DFT results

* PbBe2ZnSe4 in Pm: r2SCAN formation energy -0.66 eV per atom
* VRuCo₂ in P4/mmm: PET-OMat-S (machine-learned potential) formation energy -0.14 eV per atom